Simulation summary

With optB88-vdW, we obtain for the Mg_Pd defect (site 2 of 3) in tetragonal PdS (1 of 16 replaced) (remark: doubtful: it includes the strain energy of another functional's geometry) a substitution energy of -1.49 eV. With DFT-r2SCAN, we obtain for a potassium substitutional on rubidium (site 1 of 2) in Rb<sub>2</sub>Mo<sub>3</sub>As<sub>3</sub> (No. 187) (substituted fraction x = 1/8) a lattice constant a of 10.47 Å, a lattice constant c of 4.444 Å, a mean distance from the doped site to its 6 nearest neighbours of 3.721 Å and a change in volume per atom of -0.534 %. Calculations on Nb4Mo3Cr (P4/mmm) with DFT-PBEsol (remark: without LO-TO splitting) yield a highest zone-center phonon frequency of 277 cm⁻¹. With vdW-DF3-opt2, we obtain for the Sb_Bi defect (next to 6 Te) in Bi3Te2S (P-3m1) (1 of 18 replaced) a calculated gap between filled and empty levels of 0.000 eV. With DFT (LDA), we obtain for a freestanding sheet of ordered Sb2Se1.5Te1.5 (remark: doubtful) an ionization potential of 5.44 eV. With DFT-PBEsol, we obtain for a neutral Ta interstitial in Ca3TaN3 (Cmcm) (28-atom cell, from the pure elements) a formation energy of 5.03 eV. Calculations on the Ta4Ga2N(100) surface (Pbam) (thickness t = 7.2 Å) with r2SCAN+SOC (remark: doubtful: it includes the strain energy of another functional's geometry) yield a surface energy of 2.56 J/m². With DFT-HSE06, we obtain for the (110) surface of Y5Ir4Ni (P4/mmm) (9.4 Å film) a work function of 3.53 eV. With MACE-MPA-0 (machine-learned potential), we obtain for Sb4As2Te3Se (Cm) (remark: doubtful: it includes the strain energy of another functional's geometry) an energy of mixing from Sb2AsTe2 and Sb2AsSe2 in the C2/m structure of 6.596 meV/atom. With r2SCAN+SOC, we obtain for the TiMo2SiC4(11-20) surface (P3m1) (thickness t = 8.3 Å) an electron affinity of 4.11 eV. With DFT-HSE06, we obtain for the v_O⁰ defect (site 5 of 5) in Cu8O7 (I-4m2) (simulation box of 30 atoms) a density of states within about 0.4 eV of the Fermi level of 0.055 states/eV per atom, a spin polarisation near the Fermi level of -99.98 %, a net spin moment of the cell of 10 μB and a largest spin moment on one atom of 0.741 μB. With DFT-r2SCAN, we obtain for Pt3AuB4 (C222) (remark: doubtful: the cell and its end members may not have kept one structure) an energy of mixing from PtB and AuB in the I4/mmm structure of 38.69 meV/atom. Calculations on the Cd_Zn defect (next to 6 Cu and 6 Zn) in Cu4Zn5 (I4/mmm) (1 of 15 replaced) with DFT-PBEsol yield a substitution energy of 0.56 eV. With DFT (LDA), we obtain for O substituting for N (site 1 of 2) in Al4N3P (Cmc21) (1 in 18) a net spin moment of the cell of 1 μB and a largest spin moment on one atom of 0.207 μB. With DFT-PBEsol, we obtain for a neutral Al-on-Si antisite in CoAl6Si2 (P31m) (27-atom cell, from the pure elements) a formation energy of 0.49 eV. Calculations on a (001)-cut slab of YSc2Te4 (film thickness ~13 Å, plane indexed on the ordered lattice, S replacing the outermost Te atoms) with HSE12s yield a density of states within about 0.2 eV of the Fermi level of 0.491 states/eV per atom. With DFT-HSE06, we obtain for the Te_Zn⁰ defect (next to 2 S and 2 Te) in Zn3STe2 (C222) (simulation box of 24 atoms) a calculated widest gap near the Fermi level of 0.941 eV and a calculated gap between filled and empty levels of 0.941 eV. Calculations on FeCo5Pt4 (Amm2) with DFT-PBEsol yield a lattice constant a of 4.240 Å, a lattice constant b of 2.662 Å, a lattice constant c of 22.42 Å, a density of 14.84 g/cm³, a mean distance to the nearest neighbour of 2.512 Å and a mean distance from Co to its 12 nearest neighbours of 2.599 Å. With r2SCAN+SOC, we obtain for the Sb_W defect (site 1 of 2) in TaW4N5 (Cm) (1 of 12 replaced) a density of states within about 0.4 eV of the Fermi level of 0.222 states/eV per atom. Calculations on BaLaRu2Ge2 (P4mm) with DFT (LDA) yield a density of states within about 0.4 eV of the Fermi level of 0.673 states/eV per atom. Calculations on a freestanding sheet of MgGe2I6 (C2/m) (layer count 1) with vdW-DF2 yield an electron affinity of 3.40 eV. With MS1, we obtain for the (001) surface of NbNi2 (I4/mmm) (3.9 Å film) a density of states within about 0.2 eV of the Fermi level of 1.314 states/eV per atom. With DFT-PBEsol, we obtain for the Bi_i⁰ defect in Cs2NaBiCl6 (Fm-3m) (simulation box of 30 atoms) (remark: doubtful) a net spin moment of the cell of 0.333 μB and a largest spin moment on one atom of 0.084 μB. With DFT-r2SCAN, we obtain for the In_Sn defect in K2TaSnO6 (Fm-3m) (1 of 4 replaced) a density of states within about 0.4 eV of the Fermi level of 0.602 states/eV per atom. Calculations on the Sn_In defect in La2Pd4InAl (P-3m1) (1 of 4 replaced) with PET-OMat-S (machine-learned potential) yield a substitution energy of -0.27 eV. Calculations on the Pb_Sb defect (site 4 of 4) in Sb4Te3 (C2/m) (1 of 24 replaced) with rev-vdW-DF2 (remark: doubtful: it includes the strain energy of another functional's geometry) yield a substitution energy of -0.40 eV. Calculations on ZnCdGaNO2 (P21) with SevenNet-l3i5 (machine-learned potential) yield a volume of 13.5 Å³ per atom. Calculations on the (010) surface of TiGa2F8 (C2/m) (3.4 Å film) with DFT-HSE06 yield an ionization potential of 9.05 eV. With mBEEF, we obtain for the Ag_Au⁰ defect in AuAg2 (I4/mmm) (simulation box of 27 atoms) a density of states within about 0.4 eV of the Fermi level of 0.269 states/eV per atom. Calculations on TiPtPdAu (I-4m2) with r2SCAN+SOC (remark: doubtful: it includes the strain energy of another functional's geometry) yield a formation energy of -0.69 eV per atom. With r2SCAN+SOC, we obtain for a freestanding sheet of GeTe (R-3m) (2L) an ionization potential of 4.15 eV. Calculations on the v_Cu⁰ defect (site 2 of 3) in Cu3Si (C2/m) (simulation box of 32 atoms) with DFT-HSE06 yield a density of states within about 0.4 eV of the Fermi level of 0.246 states/eV per atom.